First-principles data

| Compound | Space group | Functional | Result |
|---|---|---|---|
| cubic RhPtZnIn | F-43m, no. 216 | r²SCAN | In 5s orbital occupancy per atom 1.2; occupied In 5s band center relative to the Fermi level -7.19 eV; In 5p orbital occupancy per atom 2.4; occupied In 5p band center relative to the Fermi level -4.47 eV |
| rhombohedral W2Mn3Co | R-3m, no. 166 | r²SCAN | average atomic basin volume of tungsten from Bader analysis 16.2 Å3; average atomic basin volume of manganese from Bader analysis 10.8 Å3; average atomic basin volume of cobalt from Bader analysis 11.8 Å3 |